crystal, space group, system, method, result
ZrGaAl2, "I4/mmm, #139", at 20 gigapascals, MACE-MPA-0 (machine-learned potential), lowest zone-center optical phonon frequency (negative if imaginary) 125.0 1/cm
LiAg2SbS4, I-4, -, PET-OMat-S (machine-learned potential), single-crystal elastic constant C44 17.34 GPa; Poisson's ratio νH in the Hill approximation 0.350; longitudinal wave speed cL in a polycrystal 3.680 km/s; isotropic aggregate VS 1.769 km/s; Debye temperature from elastic wave velocities 205.7 K
Cu2SiS2Te, "Imm2, #44", -, PET-OMat-S+D3(BJ) (machine-learned potential), Voigt–Reuss–Hill shear modulus 30.57 GPa; E_VRH 81.07 GPa; Poisson's ratio νH in the Hill approximation 0.326; longitudinal wave speed cL in a polycrystal 4.913 km/s; isotropic aggregate VS 2.496 km/s; Debye temperature from elastic wave velocities 309.1 K
Sc3TaO7, "C222_1, #20", -, HSE06, me* 1.37 m0